LaCu6P2 [P4/mmm, #123] by r²SCAN -> bulk modulus 114 GPa
Ca2Cu2Zn [Immm, #71] by r²SCAN -> permittivity at 633 nm (ε1) -12, permittivity at 633 nm (ε2) 8.3
Cs2YbIBrCl2 [I4mm, #107] by r2SCAN+rVV10 shifted to the HSE06 gap -> onset of direct absorption at 1 per μm 3.42 eV, calculated onset above band gap 0.26 eV, onset of direct absorption at 10 per μm 4.06 eV, direct absorption at 589 nm 0.00 per μm, efficiency of an ideal solar cell 0.5 μm thick by direct absorption 1.7 %
Na2BiScS4 [P2/m] by r²SCAN -> distance to the next valence band 0.66 eV
Ca2Mg3Ga2 [C2/m, #12] by r²SCAN -> interband ε2 (0.5 eV) 74, interband ε2 (0.75 eV) 45, interband ε2 (1 eV) 38, interband ε2 (1.25 eV) 37, interband ε2 (1.5 eV) 26, interband ε2 (2 eV) 15
Rb3MoH7 [Fmm2] by r²SCAN -> hole mass (along b) 21 m_e, hole mass (along a) 22 m_e
Ba2AlS4 [P21/m] by r2SCAN+rVV10 -> absorption of a small sphere in water (400 to 700 nm) 13 μm²/μm³, absorption of a small sphere in water (700 to 1350 nm) 6.9 μm²/μm³
Sc3SnN [Pm-3m, #221] by r²SCAN -> bulk modulus 116 GPa
Ga2SbOCl7 [P21/m, #11] by r2SCAN+rVV10 -> electron effective mass 4.10 m_e
K2Tl2MnCl6 [C2/m, #12] by r2SCAN+U+rVV10 -> formation energy -1.65 eV/atom
Eu2NiMnO6 [P21/c, #14] by r2SCAN+U -> electrons per atom (filled shells, Eu 5d) 1.1, band centre from the valence band top (filled shells, Eu 5d) -3.38 eV, electrons per atom (filled shells, Eu 4f) 6.2, band centre from the valence band top (filled shells, Eu 4f) -1.17 eV, electrons per atom (filled shells, Ni 3d) 8.2, band centre from the valence band top (filled shells, Ni 3d) -2.97 eV
Sc4Ru7Ge6 [Im-3m, #229] by r²SCAN -> plasma frequency 2.21 eV, rms Fermi velocity 2.20 ×10⁵ m/s, resistivity times mean free path 24.6 ×10⁻¹⁶ Ω m²
CaPdGa6 [P4/mmm, #123] by r²SCAN -> electrons per atom (filled shells, Pd 4d) 9.2, band centre from the Fermi level (filled shells, Pd 4d) -4.05 eV, electrons per atom (filled shells, Ga 4s) 1.1, band centre from the Fermi level (filled shells, Ga 4s) -6.83 eV, electrons per atom (filled shells, Ga 4p) 2.2, band centre from the Fermi level (filled shells, Ga 4p) -3.64 eV
Cu3GaS4 [I-42m, #121] by r²SCAN -> volume 17.9 Å³/atom
ordered Ba0.5Ca0.5As [P-62m, #189] by r2SCAN+rVV10 -> nearest neighbours (As–As) 2.46 Å, nearest neighbours (Ca–As) 3.08 Å, nearest neighbours (Ba–As) 3.24 Å
Y2Au5Zn5 [Pmmm] by r²SCAN -> unscreened plasma energy of free electrons 4.93 eV, least unscreened plasma energy over polarisations 4.14 eV, lowest plasmon 9.80 eV, plasmonic quality −ε1/ε2 at 633 nm 0.98, sunlight absorbed by an opaque piece 32 %, daylight through a 10 nm film 44 %
LiTl2PaSe4 [P2/m, #10] by r2SCAN+rVV10 -> electrons per atom (filled shells, Se 4p) 4.5, band centre from the valence band top (filled shells, Se 4p) -2.10 eV
RuBrF4 [P1, #1] by HSE -> calculated band gap 0.43 eV
Li4FeO4 [P-1, #2] by r2SCAN+U -> volume 9.8 Å³/atom
La2Au6In [P-3m1, #164] by r²SCAN -> absorption of a small sphere in water (400 to 700 nm) 26 μm²/μm³, absorption of a small sphere in water (700 to 1350 nm) 5.2 μm²/μm³
Ca3Cu3Al8 [C2/m, #12] by r²SCAN -> unscreened plasma energy of free electrons 4.20 eV, least unscreened plasma energy over polarisations 3.50 eV, lowest plasmon 13.78 eV, plasmonic quality −ε1/ε2 at 633 nm 0.25, sunlight absorbed by an opaque piece 35 %, daylight through a 10 nm film 19 %
Ta2MnFe3 [P63/mmc, #194] by r²SCAN -> interband ε2 (0.5 eV) 94, interband ε2 (0.75 eV) 78, interband ε2 (1 eV) 59, interband ε2 (1.25 eV) 49, interband ε2 (1.5 eV) 37, interband ε2 (2 eV) 31
Ti4SiN2S [P-6m2, #187] by r²SCAN -> reflectance (450 nm) 48 %, reflectance (550 nm) 59 %, reflectance (633 nm) 60 %, reflectance (650 nm) 60 %
Hf2ZnAs [P21/m, #11] by r²SCAN -> states at Fermi level with spin-orbit coupling 0.45 per eV per atom